transition state of the gas-phase silylation Mo((CH3)3CN)2(N(CH3)2)2 + SiH4 → Mo((CH3)3CN)2(N(CH3)2)(SiH3) + HN(CH3)2, on the S = 0 spin surface by ωB97X-D3(BJ) → modulus of the imaginary frequency ω‡ 102 cm-1, net charge of the first reactant fragment from Hirshfeld population analysis 0.44 e
the transition state of the gas-phase oxidative addition Rh(MeCp) + NH3 → RhH(MeCp)(NH2), triplet path by ωB97X-D3(BJ) → modulus of the imaginary frequency ω‡ 1088 cm-1, net charge of the first reactant fragment from Hirshfeld population analysis 0.07 e, total spin population on the atoms of the first reactant 1.66
saddle point for the gas-phase CuCl + Si<sub>2</sub>Cl<sub>6</sub> → Cu(SiCl<sub>3</sub>) + SiCl<sub>4</sub> silylation reaction, on the S = 0 spin surface by ωB97X-D3(BJ) → modulus of the imaginary frequency ω‡ 96 cm-1, Cu···Si separation in the additional bonding contact between the reactants 2.29 Å, Mayer bond order of the additional Cu–Si bond between the two reactants 0.59, net charge of the first reactant fragment from Hirshfeld population analysis 0.14 e
transition state of the gas-phase reaction MoO2Br2 + Si(OCH3)(OSiH3)3 → MoO(OSi(OSiH3)3)(CH3O)Br2, singlet path; second reactant: a molecular model of a methoxy group; surface modeled: silica by ωB97X-D3(BJ) → modulus of the imaginary frequency ω‡ 68 cm-1, net charge of the first reactant fragment from Hirshfeld population analysis 0.09 e
transition state of the gas-phase reaction Ru(cymene) + Si(NH2)4 → RuH(NHSi(NH2)3)(cymene), triplet path; second reactant: a molecular model of an amino group; surface modeled: silicon nitride; cymene: p-cymene by ωB97X-D3(BJ) (remark: another of the model's groups binds in the highest saddle, which may lie too low) → modulus of the imaginary frequency ω‡ 1170 cm-1, net charge of the first reactant fragment from Hirshfeld population analysis 0.12 e, total spin population on the atoms of the first reactant 1.64
gas-phase protonolysis TS for IrF<sub>6</sub> + CH<sub>3</sub>CH(CH<sub>3</sub>)OH → Ir(CH<sub>3</sub>CH(CH<sub>3</sub>)O)F<sub>5</sub> + HF, quartet path by ωB97X-D3(BJ) → modulus of the imaginary frequency ω‡ 148 cm-1, net charge of the first reactant fragment from Hirshfeld population analysis -0.38 e, total spin population on the atoms of the first reactant 1.98
the transition state of the gas-phase silylation Ir(C2H4)2Cp + SiH4 → Ir(C2H4)2(SiH3) + CpH, singlet path, step 1 of 2 by ωB97X-D3(BJ) → modulus of the imaginary frequency ω‡ 180 cm-1, net charge of the first reactant fragment from Hirshfeld population analysis 0.02 e
gas-phase addition TS for CrO<sub>2</sub>Cl<sub>2</sub> + H<sub>2</sub>O → CrO(OH)<sub>2</sub>Cl<sub>2</sub>, on the S = 0 spin surface by ωB97X-D3(BJ) → modulus of the imaginary frequency ω‡ 1330 cm-1, net charge of the first reactant fragment from Hirshfeld population analysis -0.02 e
the transition state of the gas-phase ligand exchange Pt(CH3)3Cp + BH3 → PtH(CH3)2Cp + BH2CH3, singlet path by ωB97X-D3(BJ) → modulus of the imaginary frequency ω‡ 202 cm-1, H···B separation in the additional bonding contact between the reactants 1.59 Å, Mayer bond order of the additional H–B bond between the two reactants 0.20, net charge of the first reactant fragment from Hirshfeld population analysis 0.17 e
the transition state of the gas-phase oxidative addition RhCp(CO) + CH3CH2I → Rh(C2H5)CpI(CO), singlet path by ωB97X-D3(BJ) → modulus of the imaginary frequency ω‡ 398 cm-1, net charge of the first reactant fragment from Hirshfeld population analysis -0.04 e
transition state of the gas-phase reaction Mo(MeCp)(CO)2(NO) + SiH(NH2)3 → MoH(CO)2(NO) + Si(NH2)3(cyclo[C(CH3)CHCHCHCH]), singlet path; second reactant: a molecular model of a hydride on nitride; surface modeled: silicon nitride by ωB97X-D3(BJ) (remark: another of the model's groups binds in the highest saddle, which may lie too low) → modulus of the imaginary frequency ω‡ 173 cm-1, Mo···Si separation in the additional bonding contact between the reactants 2.77 Å, Mayer bond order of the additional Mo–Si bond between the two reactants 0.28, Mo···N separation in the additional bonding contact between the reactants 2.25 Å, Mayer bond order of the additional Mo–N bond between the two reactants 0.40, net charge of the first reactant fragment from Hirshfeld population analysis -0.04 e
transition state of the gas-phase reaction HfCpCl3 + Si(OH)(OSiH3)3 → HfCp(OH)Cl2 + SiCl(OSiH3)3, singlet path; second reactant: a molecular model of a lone silanol; surface modeled: silica by ωB97X-D3(BJ) (remark: another of the model's groups binds in the highest saddle, which may lie too low) → modulus of the imaginary frequency ω‡ 302 cm-1, Hf···O separation in the additional bonding contact between the reactants 2.29 Å, Mayer bond order of the additional Hf–O bond between the two reactants 0.33, net charge of the first reactant fragment from Hirshfeld population analysis 0.08 e
transition state (TS) for gas-phase formation of W(OSi(OH)(OSiH<sub>3</sub>)<sub>2</sub>)Cl<sub>4</sub> and HCl from WCl<sub>5</sub> and Si(OH)<sub>2</sub>(OSiH<sub>3</sub>)<sub>2</sub>, doublet path; second reactant: a molecular model of a geminal silanol; surface modeled: silica by ωB97X-D3(BJ) → modulus of the imaginary frequency ω‡ 1007 cm-1, net charge of the first reactant fragment from Hirshfeld population analysis 0.00 e, total spin population on the atoms of the first reactant 0.99
the transition state of the gas-phase protolysis TaF5 + (CH3)2NNH2 → Ta(CH3N(CH3)NH)F4 + HF, singlet path by ωB97X-D3(BJ) → modulus of the imaginary frequency ω‡ 545 cm-1, net charge of the first reactant fragment from Hirshfeld population analysis -0.32 e
activated complex in the gas-phase reaction between NH<sub>3</sub> and cyclic OSiH<sub>2</sub>OSiH<sub>2</sub>OSiH<sub>2</sub>OSiH<sub>2</sub> yielding NH<sub>2</sub>SiH<sub>2</sub>OSiH<sub>2</sub>OSiH<sub>2</sub>OSiH<sub>2</sub>OH, singlet path; second reactant: a molecular model of a siloxane ring of four Si; surface modeled: silica by ωB97X-D3(BJ) → modulus of the imaginary frequency ω‡ 249 cm-1, net charge of the first reactant fragment from Hirshfeld population analysis 0.33 e
the transition state of the gas-phase abstraction Ni(tmeda)Cl2 + CH3 → Ni(CH3N(CH2)CH2CH2N(CH3)CH3)Cl2 + CH4, doublet path; tmeda: tetramethylethylenediamine by ωB97X-D3(BJ) (remark: spin-contaminated) → modulus of the imaginary frequency ω‡ 1520 cm-1, Ni···C separation in the additional bonding contact between the reactants 2.10 Å, Mayer bond order of the additional Ni–C bond between the two reactants 0.61, net charge of the first reactant fragment from Hirshfeld population analysis -0.06 e, total spin population on the atoms of the first reactant 1.24
MoOCl<sub>4</sub> + Al(C<sub>2</sub>H<sub>5</sub>)<sub>3</sub> → MoO(C<sub>2</sub>H<sub>5</sub>)Cl<sub>3</sub> + Al(C<sub>2</sub>H<sub>5</sub>)<sub>2</sub>Cl ligand-exchange transition state in the gas phase, on the S = 0 spin surface by ωB97X-D3(BJ) → modulus of the imaginary frequency ω‡ 90 cm-1, net charge of the first reactant fragment from Hirshfeld population analysis -0.01 e
saddle point for the gas-phase AlF<sub>3</sub> + SiHCl<sub>3</sub> → Al(SiCl<sub>3</sub>)F<sub>2</sub> + HF silylation reaction, on the S = 0 spin surface by ωB97X-D3(BJ) → modulus of the imaginary frequency ω‡ 288 cm-1, Al···Cl separation in the additional bonding contact between the reactants 2.52 Å, Mayer bond order of the additional Al–Cl bond between the two reactants 0.37, net charge of the first reactant fragment from Hirshfeld population analysis -0.16 e
transition state of the gas-phase silylation Al(CH3CH(CH3)O)(CH3)2 + SiH4 → Al(SiH3)(CH3)2 + CH3CH(CH3)OH, on the S = 0 spin surface by ωB97X-D3(BJ) → modulus of the imaginary frequency ω‡ 1303 cm-1, Al···H separation in the additional bonding contact between the reactants 1.84 Å, Mayer bond order of the additional Al–H bond between the two reactants 0.15, net charge of the first reactant fragment from Hirshfeld population analysis 0.03 e
transition state of the gas-phase ligand exchange WF6 + Al(N(CH3)2)3 → W(N(CH3)2)F5 + Al(N(CH3)2)2F, elementary reaction 1 of 2 in the spin-singlet route by ωB97X-D3(BJ) → modulus of the imaginary frequency ω‡ 124 cm-1, net charge of the first reactant fragment from Hirshfeld population analysis 0.13 e
the transition state of the gas-phase silylation TiF4 + SiHCl3 → Ti(SiCl3)F3 + HF, singlet path by ωB97X-D3(BJ) → modulus of the imaginary frequency ω‡ 775 cm-1, Ti···H separation in the additional bonding contact between the reactants 1.96 Å, Mayer bond order of the additional Ti–H bond between the two reactants 0.17, net charge of the first reactant fragment from Hirshfeld population analysis -0.08 e
transition state of the gas-phase reaction Si(CH3)3(N(CH3)2) + cyclo[NHSiH2NHSiH2] → Si(CH3)3(NHSiH2NHSiH2N(CH3)2), singlet path; second reactant: a molecular model of a silazane ring of two Si; surface modeled: silicon nitride by ωB97X-D3(BJ) → modulus of the imaginary frequency ω‡ 81 cm-1, net charge of the first reactant fragment from Hirshfeld population analysis 0.11 e
the transition state of the gas-phase ligand exchange SiH3N(CH3)2 + AlH(CH3)2 → SiH4 + Al(N(CH3)2)(CH3)2, singlet path by ωB97X-D3(BJ) → modulus of the imaginary frequency ω‡ 187 cm-1, Si···Al separation in the additional bonding contact between the reactants 2.72 Å, Mayer bond order of the additional Si–Al bond between the two reactants 0.23, net charge of the first reactant fragment from Hirshfeld population analysis -0.01 e
transition state of the gas-phase silylation Ni(CH2CHCH2)Cp + Si2H6 → Ni(SiH3)Cp + SiH3CH2CHCH2, on the triplet potential energy surface by ωB97X-D3(BJ) → modulus of the imaginary frequency ω‡ 116 cm-1, Ni···Si separation in the additional bonding contact between the reactants 2.38 Å, Mayer bond order of the additional Ni–Si bond between the two reactants 0.46, net charge of the first reactant fragment from Hirshfeld population analysis 0.20 e, total spin population on the atoms of the first reactant 1.86
first-order saddle point on the gas-phase potential energy surface for CH<sub>3</sub>CH<sub>2</sub>OH + SiH(OSiH<sub>3</sub>)<sub>3</sub> → H<sub>2</sub> + Si(OSiH<sub>3</sub>)<sub>3</sub>(OCH<sub>2</sub>CH<sub>3</sub>), singlet path; second reactant: a molecular model of a hydride; surface modeled: silica by ωB97X-D3(BJ) → modulus of the imaginary frequency ω‡ 1069 cm-1, H···Si separation in the additional bonding contact between the reactants 1.98 Å, Mayer bond order of the additional H–Si bond between the two reactants 0.15, net charge of the first reactant fragment from Hirshfeld population analysis 0.22 e
the transition state of the gas-phase reaction Ru(cyclo[CHCHCHCHN])(EtCp) + Si(NH2)4 → Ru(NHSi(NH2)3)(EtCp) + cyclo[CHCHCHCHNH], singlet path; second reactant: a molecular model of an amino group; surface modeled: silicon nitride by ωB97X-D3(BJ) (remark: another of the model's groups binds in the highest saddle, which may lie too low) → modulus of the imaginary frequency ω‡ 994 cm-1, Ru···N separation in the additional bonding contact between the reactants 2.19 Å, Mayer bond order of the additional Ru–N bond between the two reactants 0.41, net charge of the first reactant fragment from Hirshfeld population analysis -0.03 e
transition state of the gas-phase abstraction Ru(cymene)(chd) + H → Ru(cyclo[C(CH(CH2)(CH3))CHCHC(CH3)CHCH])(chd) + H2, doublet path; chd: 1,3-cyclohexadiene, cymene: p-cymene by ωB97X-D3(BJ) → modulus of the imaginary frequency ω‡ 1375 cm-1, net charge of the first reactant fragment from Hirshfeld population analysis 0.04 e, total spin population on the atoms of the first reactant 0.62
the transition state of the gas-phase silylation Ru(EtCp)2 + SiH4 → Ru(EtCp)(SiH3) + EtCpH, singlet path, step 1 of 2; EtCpH: 1-ethylcyclopentadiene by ωB97X-D3(BJ) → modulus of the imaginary frequency ω‡ 210 cm-1, Ru···H separation in the additional bonding contact between the reactants 1.98 Å, Mayer bond order of the additional Ru–H bond between the two reactants 0.19, net charge of the first reactant fragment from Hirshfeld population analysis 0.08 e
the transition state of the gas-phase protolysis Ir(CH2CHCH2)(CO)3 + N2H4 → Ir(NH2NH)(CO)3 + CH3CHCH2, singlet path by ωB97X-D3(BJ) → modulus of the imaginary frequency ω‡ 1356 cm-1, net charge of the first reactant fragment from Hirshfeld population analysis -0.05 e
the transition state of the gas-phase silylation BCl3 + SiH2Cl2 → BCl2SiHCl2 + HCl, singlet path by ωB97X-D3(BJ) → modulus of the imaginary frequency ω‡ 918 cm-1, B···H separation in the additional bonding contact between the reactants 1.45 Å, Mayer bond order of the additional B–H bond between the two reactants 0.21, net charge of the first reactant fragment from Hirshfeld population analysis -0.12 e
transition state of the gas-phase oxidative addition Ir(Me-amd)(CO)2 + NH3 → IrH(Me-amd)(NH2)(CO)2, singlet path; Me-amd: N,N'-dimethylacetamidinate by ωB97X-D3(BJ) → modulus of the imaginary frequency ω‡ 1361 cm-1, net charge of the first reactant fragment from Hirshfeld population analysis 0.03 e
the transition state of the gas-phase reaction MoH2Cp2 + Si(OH)2(OSiH3)2 → MoH(OSi(OH)(OSiH3)2)Cp2 + H2, singlet path; second reactant: a molecular model of a geminal silanol; surface modeled: silica by ωB97X-D3(BJ) → modulus of the imaginary frequency ω‡ 582 cm-1, Mo···H separation in the additional bonding contact between the reactants 2.38 Å, Mayer bond order of the additional Mo–H bond between the two reactants 0.19, net charge of the first reactant fragment from Hirshfeld population analysis 0.59 e